First-principles data

With DFT-PBEsol, we obtain for CuInSn [#186] (on the lattice of AuInSn) a density of states within about 0.2 eV of the Fermi energy of 0.487 states/eV per atom, a directionally averaged bare plasma frequency of 6.913 eV, a basal-plane Drude plasma energy ħω_p of 7.113 eV, a Drude plasma energy ħω_p along the c axis of 6.495 eV, a direction-averaged ρλ of 10.34 10⁻¹⁶ Ω m² and a ρ$_{0λ}$ within the basal plane of 10.05 10⁻¹⁶ Ω m².